First-principles data

thermal ALD of Ru on Ru(0001) from Ru(2,3-dimethylbutadiene)(CO)3, followed by H2O, doses: 10 Pa for 2 s then 100 Pa for 10 s, with 5 s purges, dmbd: 2,3-dimethylbutadiene | a mean-field microkinetic model on rev-vdW-DF2 (worse than guessing on published processes) (remark: this model missed its lab check; the model has no sink for the precursor's carbon, so any that stays limits growth; no sign that the precursor is stable; rests on which adsorbates are assumed to crowd each other; the precursor may go on decomposing, so the real window may end far lower; the film may be impure) | upper temperature limit of the ALD window (scanned from 50 to 400 °C) 400 °C
MoO2Cl2 + SiH4 → MoH(O)(SiH3O)Cl2 (addition, gas phase) | transition-state theory with Eckart tunneling on CCSD(T)//ωB97X-D3(BJ) (remark: not checked against measurements; may be far slower at low pressure; its basis overbinds saddles with such heavy atoms, so the barrier is probably too low) | log10 k at 100 °C (high-pressure limit, k in cm³ molecule⁻¹ s⁻¹) -26.6 | log10 k at 200 °C (high-pressure limit, k in cm³ molecule⁻¹ s⁻¹) -23.8 | log10 k at 300 °C (high-pressure limit, k in cm³ molecule⁻¹ s⁻¹) -21.9 | log10 k at 400 °C (high-pressure limit, k in cm³ molecule⁻¹ s⁻¹) -20.6
the gas-phase dissociative ionization e⁻ + Ni(O2CH) → Ni⁺ + O2CH + 2 e⁻ | ωB97M-V//ωB97X-D3(BJ) (remark: not checked against measurements) | reaction threshold energy from thermochemistry at 0 K 11.72 eV
gas-phase ion-pair formation e⁻ + RuEt(CO) → RuEt⁻ + CO⁺ + e⁻ | CCSD(T)//ωB97X-D3(BJ) (remark: not checked against measurements) | reaction threshold energy from thermochemistry at 0 K 15.56 eV
Si–O bond cleavage in Si(OH)3-OSi(OH)3 (a cluster model of SiO2) by F⁻ in aqueous solution, 3 additional explicit water molecules, 1 M etchant, associative mechanism | DLPNO-CCSD(T)/CBS//B3LYP-D4 plus ωB97M-V/SMD solvation (remark: this method missed its lab check; the change with temperature is unreliable) | log10 of the reaction rate per bond in 1/s from the Eyring equation at 80 °C with 1 M etchant 3.1
baddeleyite-type hafnium oxide, H_i-C_O, O site surrounded by 3 Hf atoms averaging 2.08 Å away, m_tot(q = +2) = 1 μB, m_tot(q = +1) = 0 μB | HSE06 (remark: it has rearranged away from the named sites; one charge is never the lowest (negative U); such energies were too low in their lab check) | Eem^vert (e⁻ capture, initial q = +2) 2.15 eV | E_opt (vertical), electron photoionization to the conduction band from charge +1 4.43 eV
amorphous Si3N4 with 4.3 NH2 and 4.3 NH per nm², reaction [C6H4N3]* + MoO2Cl2 → Cl* + [C6H4N3]MoO2Cl at a full inhibitor layer of benzotriazole (bound by benzotriazole + NH2* → C6H4N3* + NH3; 3.4 per nm²), 1.16 nm² cell, gas at 10 Pa | transition-state theory on ωB97M-V//r2SCAN+rVV10 (remark: not checked against measurements; an unconfirmed saddle; its edge-sharing tetrahedra may be unusually reactive; one patch of a glass that a learned potential made; the slab has a lower form; with estimated vibrations) | Arrhenius activation energy referenced to the adsorbed state at 400 °C 1.46 eV | log10[k(400 °C)/s⁻¹] for the adsorbed precursor state reacting 2.3 | log10 kr (reverse reaction, kr in s⁻¹) at 400 °C 10.1 | log10 of the fraction of impinging molecules that react at 400 °C -8.8
pair of neutral C and Cu atoms in vacuum, lowest state found, E(AB) − E(A) − E(B) | scalar-relativistic r2SCAN (remark: not checked against measurements) | pair potential V(r) at r = 0.4 Å 703.0 eV | pair potential V(r) at r = 0.45 Å 507.3 eV | pair potential V(r) at r = 0.5 Å 362.2 eV | pair potential V(r) at r = 0.6 Å 187.0 eV | pair potential V(r) at r = 0.7 Å 101.3 eV | pair potential V(r) at r = 0.8 Å 57.49 eV